Calculated properties

- low-cristobalite SiO2(101) (single-silanol coverage: 4.9 nm⁻²), band of the Si-O stretch of OH bonded to Hf and Si (mixed with the torsion of OH bonded to Si; 2 modes per cell) at the reacting site after the step O-HfCl3* + H2O → O-HfCl2(OH)* + HCl (earlier: HfCl4 binds at O-H and loses Cl as HCl), 1.6 nm² supercell: PBEsol (remark: not checked against measurements; the product may have lower forms) IR intensity per cell with the field normal to the surface 38 km/mol
- Ir(111) with 0.25 ML of O in fcc hollows, (2×2), band of the symmetric Ir-O stretch of OH bonded to two Ir (one mode per cell) at the reacting site after the step Ru(EtCp)2 → C14H17Ru* + H* (Ru(EtCp)2 dissociates at a C-H bond of an ethyl's CH3), 1.0 nm² supercell: r2SCAN+rVV10 (remark: not checked against measurements; the product may have lower forms) IR intensity per cell with the field normal to the surface 1.6 km/mol
- bare Ru(0001) surface, band of the antisymmetric stretch of H bonded to B and Ru (the higher in wavenumber of 2 such; one mode per cell) at the reacting site after the step BH3 → BH2* + H*, 1.0 nm² supercell: PBEsol (remark: not checked against measurements; the product may have lower forms) IR intensity per cell with the field normal to the surface 0.8 km/mol
- β-Si3N4(0001) covered with NH2 (6.0 nm⁻²) and NH (6.0 nm⁻²), band of the bend of NH bonded to two Si (the 2nd highest in wavenumber of 4 such; one mode per cell) at the reacting site after the step N-H* + SiCl4 → N-SiCl3* + HCl, 1.5 nm² supercell: PBEsol (remark: not checked against measurements; the product may have lower forms) IR intensity per cell with the field normal to the surface 0.2 km/mol
- bare Si(100), with buckled dimers (p(2×2)), band of the antisymmetric Si-C stretch of CH3 bonded to Si (mixed with the rock of CH3 bonded to Si; 2 modes per cell) at the reacting site after the step SiMe3(NMe2) → SiMe3* + NMe2*, 1.2 nm² cell: r2SCAN+rVV10 (remark: not checked against measurements; the product may have lower forms) IR intensity per cell with the field normal to the surface 0.3 km/mol
- AlN(10-10), with one NH2 on each top Al and one H on each top N, band of the Al-N stretch of NH bonded to Al and Hf (one mode per cell) at the reacting site after the step N-H* + Hf(NMe2)4 → N-Hf(NMe2)3* + HNMe2, 0.9 nm² cell: rev-vdW-DF2 (remark: not checked against measurements; the product may have lower forms) IR intensity per cell with the field normal to the surface 54 km/mol
- hydroxylated α-Al2O3(0001) surface with 15.3 bridging OH groups per nm², band of the bend of OH bonded to two Al and Ru (mixed with the bend of OH bonded to two Al; the 3rd highest in wavenumber of 3 such; 2 modes per cell) at the reacting site after the step O-H* + RuCp2 → O-Ru(C5H5)* + CpH, 1.4 nm² supercell: rev-vdW-DF2 (remark: not checked against measurements; the product may have lower forms) IR intensity per cell with the field normal to the surface 37 km/mol
- bare Rh(111), band of the symmetric C-H stretch of CH3 bonded to Al and Rh (one mode per cell) at the reacting site after the step AlMe3 → AlMe2* + Me*, 1.0 nm² cell: PBEsol (remark: not checked against measurements; the product may have lower forms) IR intensity per cell with the field normal to the surface 1.2 km/mol
- OH-terminated amorphous InGaZnO4 (6.9 OH nm⁻²), band of the bend of OH bonded to Ga and In (the 3rd highest in wavenumber of 3 such; one mode per cell) at the reacting site after the step O-H* + O-SiH2(NEt2)* → (O)2SiH2* + HNEt2 (earlier: SiH2(NEt2)2 binds at O-H and loses NEt2 as HNEt2), 1.2 nm² supercell: PBEsol (remark: not checked against measurements; one small patch, and a learned potential made the glass; the product may have lower forms) IR intensity per cell with the field normal to the surface 0.1 km/mol
- germanium (001) (clean, 2x1 reconstruction), band of the rock of CH3 bonded to Si (mixed with the wag of SiH2 bonded to C and Ge; 2 modes per cell) at the reacting site after the step SiH3CH3(g) → SiH2CH3* + H* (at the two atoms of one dimer (bare Ge and bare Ge)), 2.6 nm² supercell: PBEsol (remark: not checked against measurements; the product may have lower forms; rough, from few k-points) sum of the two in-plane components of the infrared intensity per cell 220 km/mol
- clean monoclinic ZrO2(-111) surface, band of the Mo-O stretch of O bonded to Mo and Zr (the lower in wavenumber of 2 such; one mode per cell) at the reacting site after the step MoO2Cl2 → MoO2Cl* + Cl*, 1.3 nm² supercell: rev-vdW-DF2 (remark: not checked against measurements; the product may have lower forms) IR intensity per cell with the field normal to the surface 19 km/mol
- OH-terminated amorphous HfO2 (6.7 OH nm⁻²), band of the bend of OH bonded to two Hf (the 3rd highest in wavenumber of 6 such; one mode per cell) at the reacting site before the step O-H* + O-HfCl3* → (O)2HfCl2* + HCl (earlier: HfCl4 binds at O-H and loses Cl as HCl), 1.2 nm² supercell: PBEsol (remark: not checked against measurements; one small patch, and a learned potential made the glass) IR intensity per cell with the field normal to the surface 9.9 km/mol
- bare Mo(110) surface, band of the symmetric N-C stretch of CH3 bonded to N (one mode per cell) at the reacting site before the step NMe2* + H* → HNMe2 (earlier: HNMe2 dissociates at a bond to H), 1.1 nm² supercell: rev-vdW-DF2 (remark: not checked against measurements) IR intensity per cell with the field normal to the surface 8.0 km/mol
- bare GaN(10-10) surface with no adsorbates, band of the Mo-O stretch of O bonded to Ga and Mo (one mode per cell) at the reacting site after the step MoO2Cl2 → MoO2Cl* + Cl*, 1.0 nm² supercell: rev-vdW-DF2 (remark: not checked against measurements; the product may have lower forms) IR intensity per cell with the field normal to the surface 1.5 km/mol
- Si0.5Ge0.5(100), with OH on each dimer's Si and H on its Ge, on alternate sides of the row, band of the bend of GeH bonded to Ge and two Si (2 modes per cell) at the reacting site after the step O-H* + Hf(NMe2)4 → O-Hf(NMe2)3* + HNMe2, 1.2 nm² cell: PBEsol (remark: not checked against measurements; one random arrangement of the alloy; the product may have lower forms; rough, from few k-points) sum of the two in-plane components of the infrared intensity per cell 790 km/mol